Calculated properties

* 2H-LiNbS2 (P63/mmc): PBE (remark: without LO-TO splitting) ω_max(Γ) 444 cm⁻¹
* SnSi4C5 (I-4m2): GFN1-xTB (tight binding) bulk modulus 196 GPa